| crystal | space group | case | method | remark | result |
|---|---|---|---|---|---|
| Al3 Ga1 P4 | P-43m | substitutional magnesium on the aluminum site (MgAl), ordered alloy | HSE06 | a further charge may be stable; not checked against measurements | most positive stable charge state 0.00 e; lowest value of q among the stable charge states -1 e |
| α-As2Te3 | C2/m | Pd on As's site, on the 4i site with 6 Te neighbours at a mean 2.87 Å | r2SCAN+rVV10 with HSE06 band edges | a further charge may be stable; this method missed its lab check | most positive stable charge state 1 e; lowest value of q among the stable charge states 0.00 e |
| zinc-blende ZnS | F-43m | Ti on Zn's site | HSE06 | this method missed its lab check | most positive stable charge state 2 e; lowest value of q among the stable charge states 0.00 e |
| Mg1 O2 Zn1 | Pmc2_1 | substitutional silver on the zinc site (AgZn), ordered alloy | DD-RSH-CAM | this method missed its lab check | most positive stable charge state 1 e; lowest value of q among the stable charge states -1 e |
| InAl3P4 | P-43m | Ni on Al's site, an ordered alloy | DD-RSH-CAM | a charge may not be stable; this method missed its lab check | most positive stable charge state 1 e |
| BiSbTe3 | P2/m | Ge on Te's site, an ordered alloy, on the 2n site with 1 Sb + 2 Bi neighbours at a mean 3.04 Å | HSE06 | a further charge may be stable; this method missed its lab check | most positive stable charge state 0.00 e; lowest value of q among the stable charge states -2 e |
| rhombohedral BTO | - | substitutional niobium on the barium site (NbBa) | HSE06 | a further charge may be stable | most positive stable charge state 3 e; lowest value of q among the stable charge states 0.00 e |
| zinc-blende GaSb | F-43m | Pb on Ga's site | r2SCAN+rVV10 with HSE06 band edges | this method missed its lab check | most positive stable charge state 1 e; lowest value of q among the stable charge states 0.00 e |
| rhombohedral LAO | - | substitutional tungsten on the aluminum site (WAl) | DD-RSH-CAM | - | most positive stable charge state 3 e |
| Al1 Ga3 P4 | P-43m | substitutional tantalum on the gallium site (TaGa), ordered alloy | r2SCAN with HSE06 band edges | - | most positive stable charge state 2 e |
| MgZnSe2 | P-4m2 | As on Se's site, an ordered alloy | DD-RSH-CAM | a further charge may be stable; this method missed its lab check | most positive stable charge state 4 e; lowest value of q among the stable charge states -1 e |
| InAlP2 | P-4m2 | Rh on Al's site | DD-RSH-CAM | a charge may not be stable | most positive stable charge state 2 e |
| cubic dysprosia | - | substitutional arsenic on the oxygen site (AsO) | HSE06 | a charge may not be stable; the carriers may be the host's own; a further charge may be stable; not checked against measurements | most positive stable charge state 7 e |
| ferroelectric lithium tantalate | R3c | substitutional cobalt on the tantalum site (CoTa) | r2SCAN with HSE06 band edges | a further charge may be stable; this method missed its lab check | most positive stable charge state 4 e; lowest value of q among the stable charge states -3 e |
| 1T-hafnium disulphide | P-3m1 | gold in an interstitial position (Au(i)) | r2SCAN+rVV10 with HSE06 band edges | a lower state may be missing; a further charge may be stable | most positive stable charge state 3 e; lowest value of q among the stable charge states 0.00 e |
| stibnite antimony sulfide | Pnma | substitutional bromine on the sulfur site (BrS), substitutional on Wyckoff letter c (multiplicity 4), antimony coordination number 3, mean neighbour distance 2.75 Å | r2SCAN+rVV10 with HSE06 band edges | this method missed its lab check | most positive stable charge state 1 e; lowest value of q among the stable charge states -1 e |
| cubic Sc2O3 | Ia-3 | interstitial Ag | r2SCAN with HSE06 band edges | a further charge may be stable; a lower state may be missing | most positive stable charge state 3 e |
| alpha-aluminium fluoride | R-3c | argon in an interstitial position (Ar(i)) | r2SCAN with HSE06 band edges | a lower state may be missing; the carriers may be the host's own; a charge may not be stable; a further charge may be stable | most positive stable charge state 1 e |
| Al3 As4 In1 | P-43m | substitutional vanadium on the aluminum site, ordered alloy | DD-RSH-CAM | this method missed its lab check | most positive stable charge state 0.00 e; lowest value of q among the stable charge states -1 e |
| Al1 Ga1 Sb2 | P-4m2 | substitutional chromium on the aluminum site (CrAl), ordered alloy | r2SCAN+rVV10 with HSE06 band edges | a further charge may be stable; this method missed its lab check | most positive stable charge state 0.00 e |
| luzonite Ga3AlAs4 | - | substitutional beryllium on the gallium site (BeGa), ordered alloy | DD-RSH-CAM | this method missed its lab check | most positive stable charge state 0.00 e; lowest value of q among the stable charge states -1 e |
| Al1 As4 In3 | P-43m | substitutional calcium on the indium site (CaIn), ordered alloy | HSE06 | a further charge may be stable; not checked against measurements | most positive stable charge state 0.00 e; lowest value of q among the stable charge states -1 e |
| rhombohedral bismuth(III) selenide | R-3m | substitutional chlorine on the selenium site (ClSe), substitutional on Wyckoff letter c (multiplicity 6), bismuth coordination number 3, mean neighbour distance 2.85 Å | HSE06 | a further charge may be stable; this method missed its lab check | most positive stable charge state 1 e; lowest value of q among the stable charge states 0.00 e |
| Cd1 Mg3 Te4 | P-43m | substitutional bismuth on the magnesium site (BiMg), ordered alloy | DD-RSH-CAM | a charge may not be stable | most positive stable charge state 2 e |
| Ge4 S3 Se1 | P-1 | platinum in an interstitial position (Pt(i)), ordered alloy | HSE06 | a lower state may be missing; a further charge may be stable; this method missed its lab check | most positive stable charge state 2 e; lowest value of q among the stable charge states 0.00 e |
| zinc-blende InSb | F-43m | Li on In's site | HSE06 | a further charge may be stable; this method missed its lab check | most positive stable charge state 0.00 e; lowest value of q among the stable charge states -2 e |
| zincblende cadmium sulphide | F-43m | palladium in an interstitial position (Pd(i)) | r2SCAN with HSE06 band edges | a lower state may be missing; a further charge may be stable; a charge may not be stable | most positive stable charge state 2 e |
| Pb2ZrTiO6 (PZT 50/50) | R3m | substitutional arsenic on the oxygen site (AsO), at the 9b position, nearest neighbors 1 Zr, 1 Ti and 1 Pb, mean distance 2.19 Å | DD-RSH-CAM | a further charge may be stable; this method missed its lab check | most positive stable charge state 7 e |
| magnesium aluminum oxide spinel | Fd-3m | substitutional palladium on the magnesium site (PdMg) | r2SCAN with HSE06 band edges | a charge may not be stable; the carriers may be the host's own | most positive stable charge state 3 e |
| Mg1 Se4 Zn3 | P-43m | substitutional yttrium on the zinc site (YZn), ordered alloy | DD-RSH-CAM | this method missed its lab check | most positive stable charge state 1 e; lowest value of q among the stable charge states 0.00 e |
| Al3 N4 Y1 | Cm | oxygen in an interstitial position (O(i)), ordered alloy | DD-RSH-CAM | a lower state may be missing; a further charge may be stable; this method missed its lab check | most positive stable charge state 2 e |